First-principles data

With r2SCAN+rVV10, at 0 K, by one route, we obtain for gamma-chromium oxyhydroxide (No. 36) a P_s of 21.2 μC/cm².
With r2SCAN+rVV10, at 0 K, by one route, we obtain for monoclinic Na3NbSe4 (No. 5) a P_s of 32.5 μC/cm².
With r2SCAN+rVV10, at 0 K, by one route, we obtain for NbI2Cl3 (Pmmn) a P_s of 0.0 μC/cm².
Calculations on orthorhombic INbO2 (No. 40) with r2SCAN+rVV10, at 0 K, by one route yield a P_s of 33.9 μC/cm².
Calculations on orthorhombic strontium pyroniobate (No. 36) with r2SCAN, at 0 K, by one route yield a P_s of 28.2 μC/cm². Experimentally, it has a spontaneous polarisation of 9 μC/cm² (298 K).
Calculations on orthorhombic Cl3CsZn (No. 38) with r2SCAN+rVV10, at 0 K, by one route yield a P_s of 28.9 μC/cm².
With r2SCAN+rVV10, at 0 K, by one route, we obtain for hexagonal AsH3MnO6 (No. 173) a P_s of 42.4 μC/cm².
Calculations on rhombohedral Mo3Na2O12Ti (No. 146) with r2SCAN, at 0 K, by one route yield a P_s of 83.8 μC/cm².
With r2SCAN, at 0 K, by one route, we obtain for tetragonal CsNb2NdO7 (No. 123) a P_s of 0.0 μC/cm².
With optB86b-vdW, at 0 K, by one route, we obtain for monoclinic ordered GeBr1.5Cl0.5 (No. 4) a P_s of 12.2 μC/cm².
Calculations on rhombohedral Al4C3 (R-3m) with r2SCAN, at 0 K, by one route yield a P_s of 0.0 μC/cm².
With r2SCAN+rVV10, at 0 K, by one route, we obtain for Co3CrO4(OH)4 (R3m) a P_s of 27.9 μC/cm².
With r2SCAN+D4, at 0 K, by one route, we obtain for H2O2 (P41212) a P_s of 0.0 μC/cm².
With r2SCAN+rVV10, at 0 K, by one route, we obtain for monoclinic tin selenohypodiphosphate (No. 7) a P_s of 27.8 μC/cm².
With r2SCAN+rVV10, at 0 K, by one route, we obtain for AlO(OH) (Pmn21) a P_s of 21.8 μC/cm².
Calculations on hexagonal BaBiNa (No. 189) with r2SCAN+rVV10, at 0 K, by one route yield a P_s of 0.0 μC/cm².
With r2SCAN, at 0 K, by one route, we obtain for monoclinic AlF5Sn (No. 4) a P_s of 45.2 μC/cm².
Calculations on H2O (Pca21) with r2SCAN+rVV10, at 0 K, by one route yield a P_s of 39.9 μC/cm².
With vdW-DF3-opt2, at 0 K, by one route, we obtain for rhombohedral Br8GePb3 (No. 166) a P_s of 0.0 μC/cm².
With r2SCAN+U, at 0 K, by one route, we obtain for monoclinic tungsten trioxide (No. 6) a P_s of 47.6 μC/cm².
With rev-vdW-DF2, at 0 K, by one route, we obtain for NaOH·H2O (Pc) a P_s of 18.0 μC/cm².
With r2SCAN+rVV10, at 0 K, by one route, we obtain for orthorhombic calcium bromide chloride (No. 31) a P_s of 18.9 μC/cm².
Calculations on CoO(OH) (R3m) with r2SCAN+rVV10, at 0 K, by one route yield a P_s of 26.2 μC/cm².
With r2SCAN, at 0 K, by one route, we obtain for CdP2 (Pna21) a P_s of 28.6 μC/cm².
Calculations on PbGeTeO6 (P312) with r2SCAN+rVV10, at 0 K, by one route yield a P_s of 0.0 μC/cm².